DFT results

Sb$_2$SeO$_6$ (No. 68) by DFT-PBEsol → median optical transition energy 5.497 eV
PtAg$_3$ (No. 139) by DFT-r2SCAN → bulk elastic modulus 136 GPa